Computed values

crystal; symmetry; system; functional; remark; result
bare Ti(0001); -; "O atom (in C2H5O; bonded to C, and to 3 Ti of the surface) of reacted EtOH (split into C2H5O (on Ti) and H (on Ti)), coverage 0.84 per nm²"; r²SCAN ΔSCF on r²SCAN+rVV10 geometries; "not checked against measurements; other products may be lower"; "core-level O 1s binding-energy shift (relative to O bonded to H and C in gaseous EtOH, after adding the adsorbate-free surface's work function) -1.87 eV; initial-state part of the O 1s shift (relative to O bonded to H and C in gaseous EtOH, after adding the adsorbate-free surface's work function) 2.21 eV; final-state (screening) part of the O 1s shift (relative to O bonded to H and C in gaseous EtOH, after adding the adsorbate-free surface's work function) -4.08 eV"
TiSi2; Cmcm; free-standing 2.93 nm thick (010) film, 21 atomic layers, both faces Si-terminated and cut 1.99 Å above the next Ti layer, 300 K, current along [001]; RPBE on rescaled r²SCAN geometries; not checked against measurements; "conductance per unit width in the ballistic limit 16.4 G₀/nm; specific ballistic conductance G_b/A 0.428 ×10¹⁵ S/m²; ballistic conductance per unit area normalised by its bulk value 1.17; conductivity normalised by its bulk value at the same constant τ 1.06"
reaction MoH2(EtCp)2* → MoH2(EtCp)* + (EtCp)* on Mo(110) precovered with 9.1 O per nm²; -; surface cell area 1.75 nm²; harmonic transition-state theory on optB88-vdW//rev-vdW-DF2; "the same calculation in rev-vdW-DF2 missed its lab check on clean surfaces' barriers; may be too fast, as any rise to the separated fragments isn't counted"; log10 of the reactive uptake coefficient at 300 °C, excluding site blocking by the layer 0.0
O substituting for N near the interface of SiO2 on Si3N4; -; layer: amorphous Si3N4, distance from interface 2: 0.4 Å, bonded atoms: 3 Si; HSE06; one site in one model; "net spin moment, q = +1 0.00 μ_B; distance from the O atom to its nearest bonded neighbor, Si, in the +1 charge state 1.606 Å; IAO charge of the O atom, charge state +1 -0.89 e"
alpha-Al2O3; R-3c; interstitial Fe, charge +2, atom: O with 4 Al at 1.89 to 2.06 Å and 1 Fe at 1.95 Å, 2.0 Å from the defect; HSE06 ΔSCF on r²SCAN geometries; "such values missed their lab check; the ground state's spin is unsure"; binding-energy shift of the O 1s photoemission peak from its position in the defect-free material 1.32 eV
amorphous oxide with a metal composition of In:Ga:Zn = 1:4:1; -; "O atom (bonded to 1 In and 2 Ga; 2.98 Å from the defect) at interstitial H (charge -1; as a hydroxyl; nearest metals Ga at 2.3 Å, Ga at 2.5 Å, Ga at 2.5 Å, Ga at 2.9 Å and In at 3.3 Å)"; r2SCAN; "such values missed their lab check; a learned potential made the glass; metals trap two of the electrons, and in HSE06 such forms are almost never as stable as charge +1; includes a lasting rearrangement of the glass"; "¹⁷O quadrupolar coupling constant C_Q 4.84 MHz; EFG asymmetry parameter η 0.68"
a-In-Zn-O (cation ratio In:Zn = 1:2); -; Zn atom (bonded to 4 O at 1.89 to 2.05 Å), defect-free, melt-quenched sample 5; HSE06 on r²SCAN geometries; "such values missed their lab check; a learned potential made the glass"; ⁶⁷Zn quadrupolar coupling constant C_Q -23.0 MHz
amorphous In-Ga-Zn oxide (In:Ga:Zn = 3:2:1); -; "Ga atom (bonded to 5 O; 2.65 Å from the defect) at an O vacancy (charge 0; the missing O was bonded to 1 In, 2 Ga and 1 Zn; nearest metals In at 1.6 Å, Ga at 1.6 Å, Ga at 2.7 Å, Zn at 3.1 Å and Ga at 3.2 Å)"; r2SCAN; "such values missed their lab check; a learned potential made the glass; the structure isn't a minimum in HSE06"; "⁷¹Ga quadrupolar coupling constant C_Q 27.5 MHz; EFG asymmetry parameter η 0.28"
Al3Zr (zirconium trialuminide); I4/mmm, no. 139; free-standing wire, 0.94 nm across and running along [100],, D023, Al12Zr4 per 16-atom repeat, 300 K, conduction along the wire; r2SCAN; "not checked against measurements; magnetic here, unlike the bulk, perhaps spuriously; its moments gain little, and may vanish with more k-points"; "ballistic conductance at -0.2 eV relative to the Fermi level 4.60 G₀; ballistic conductance at -0.1 eV relative to the Fermi level 4.04 G₀; ballistic conductance at +0.1 eV relative to the Fermi level 5.16 G₀; ballistic conductance at +0.2 eV relative to the Fermi level 5.34 G₀"
C dangling bond (backed by three Si, a C adatom over a second-layer C) with added H near the interface of nitrided SiO2 on the polar faces of 4H-SiC; -; depth 0.4 Å in the nitrided amorphous SiO2 from interface 1 with the Si-face (0001) 4H-SiC; r2SCAN; "one site in one model; one charge is only metastable; a lower structure may be missing; the defect moves or rebonds away from this site; the same calculation in HSE06 missed its lab check"; (+1/0) charge transition level above the VBM of 4H-SiC -0.37 eV
P-doped silica glass (PSG, atomic P/Si = 1/8, Si32P4O74 supercell); -; reaction P-O + H2S → P-SH + H-O of one molecule with one P-O bond, pristine network before the molecule arrives, at one representative 1.58 Å bond from the attacked P in its PO4 unit to the leaving O, which bridges 2 P at 132°; r²SCAN+rVV10; the glass is a bond-switching model; "Bader charge on P at the site of attack 3.76 e; Bader effective charge of the departing O atom -1.55 e"
Si–H bond scission by NH2O⁻(aq) in the SiGe model cluster SiH2(GeH3)–H; -; 3 additional explicit water molecules, 1 M etchant, associative mechanism; LC-ωPBE-D3(BJ)/SMD//B3LYP-D4; this method missed its lab check; "Gibbs free energy barrier at 25 °C (largest rise from the reactants or any preceding minimum) 74.5 kJ/mol; per-bond log10 TST rate (rate in s⁻¹) for 1 M etchant at T = 25 °C -0.3"